| Compound | Space group | Case | Theory | Remark | Result |
|---|---|---|---|---|---|
| hydrolysis of the Ge–H bond in the germanium cluster model GeH(GeH3)2–H in aqueous solution | - | model with 3 extra explicit waters, reacting directly in pure water without forming an adduct | ωB97M-V/SMD//B3LYP-D4 | this method missed its lab check | free energy of the pre-reaction complex with respect to the isolated reactants at 25 °C 21.0 kJ/mol; Gibbs energy of activation Δ‡G from separated reactants (germanium–oxygen bond formation, germanium–hydrogen bond cleavage and 4 hydrogen transfers, T = 25 °C) 189.2 kJ/mol; relative Gibbs energy of the post-reaction complex (25 °C, separated reactants as zero) 21.7 kJ/mol |
| wurtzite GaN | P63mc | N on Ga's site, charge +2, Cs symmetry, local vibrational mode: the 2nd highest of 7 | PBEsol at r2SCAN's lattice | - | mode frequency (harmonic) 919 cm^-1 |
| surface-chlorinated monoclinic HfO2(-111) (Cl coverage: 9.2 atoms/nm²) | - | reaction Hf(HCOO)2* + 2 Cl* → Hf vacancy + HfCl2(HCOO)2(g) at a top Hf atom (originally bonded to 4 O and 3 Cl), 1.31 nm² supercell | HSE06-D3(BJ)//r2SCAN+rVV10 | not checked against measurements; includes the strain of a crowded layer; may include a rearrangement of the surface | desorption energy (E_des) of the etch product 3.31 eV |
| adsorbed layer of atomic nitrogen on TiSi2(131) (C54 phase, Si/Ti-terminated, cell axes a < b < c) | - | supercell area of 1.11 nm² | optB88-vdW//rev-vdW-DF2 | not checked against measurements; the surface itself rearranges; lies above a mixture of thinner and denser layers in rev-vdW-DF2; may be far too high, as forms that rebuild the surface were set aside | E_f per adsorbate at 15.4 nm⁻² (average, referenced to N2(g)) -1.22 eV |
| InGaZnO4 (amorphous, OH coverage 6.9 nm⁻²) | - | reaction O-H* + AlMe2(OiPr) → O-AlMe(OiPr)* + CH4 (first ligand exchange), cell area 1.16 nm² | rev-vdW-DF2//r2SCAN+rVV10 | not checked against measurements; includes a rearrangement of the surface; one patch of a glass that a learned potential made | energy of adsorption of the unreacted species (exothermic taken as negative) -2.66 eV |
| 4H-silicon carbide | P63mc, No. 186 | N(i) center, spin state with total moment 1 μB for defect charge +2 and 0 μB for defect charge +1 | DD-r2SCAN | such values missed their lab check | vertical emission energy for radiative capture of an electron by the defect in charge state +2 2.70 eV; vertical optical ionization energy, hole to the valence band, initial charge state +2 0.80 eV |
| wurtzite aluminum nitride | P63mc, No. 186 | Ca(Al) center | HSE06 | a lower state may be missing; the host's gap may be too narrow; not checked against measurements | ε(+/0) − E_v 0.47 eV; E_c − ε(+/0) 5.13 eV; ε(0/−) − E_v 1.01 eV; E_c − ε(0/−) 4.59 eV |
| uncovered (0001) face of ruthenium | - | C atom (in C9H15Pt; bonded to H, 2 C and Pt, and to Ru of the surface; C-C 1.46 to 1.48 Å, C-Pt 2.42 Å, C-surface Ru 2.24 Å; one of 2 alike) of the adsorbed product of the step Pt(MeCp)Me3 → C9H15Pt* + H* (Pt(MeCp)Me3 dissociates at a C-H bond of the ring's methyl), 0.99 nm⁻² coverage | r2SCAN+rVV10 | the product may have lower forms | bond distance R(C–H) 1.08 Å; vertical position with respect to the top non-H surface atom prior to adsorption 2.2 Å |
| zinc blende gallium(III) arsenide | F-43m, No. 216 | In(Ga) center, μ_i = μ_i(pure element) for every species | rev-vdW-DF2 with HSE06 band edges | not checked against measurements | formation energy for E_F in the middle of the band gap 0.53 eV; defect charge state q (E_F at midgap) 0.00 e |
| a-SiO2 with an OH site density of 4.1 sites/nm² | - | reaction O-H* + MoCl5 → O-MoCl4* + HCl at a full inhibitor layer of butanoic acid (bound by nPrCOOH + OH* → C4H7O2* + H2O; 3.4 per nm²), less one molecule per cell,, surface cell area 1.45 nm² | optB88-vdW//r2SCAN+rVV10 | not checked against measurements; one patch of a glass that a learned potential made; the separated products may be too high; the slab has a lower form | ΔE, separated reactants → separated products -0.78 eV |
| adsorbed CCC on Al/Sc-terminated Al3Sc(111) | - | - | r2SCAN+rVV10//rev-vdW-DF2 | the same calculation in rev-vdW-DF2 missed its lab check | formation energy ΔE_f with respect to gaseous CH4 and H2 5.58 eV |
| AlSb | F-43m | interstitial Mo, with the pure elements as reservoirs | r2SCAN+rVV10 with HSE06 band edges | a lower state may be missing; not checked against measurements | formation energy for E_F in the middle of the band gap 2.69 eV; defect charge state q (E_F at midgap) 0.00 e |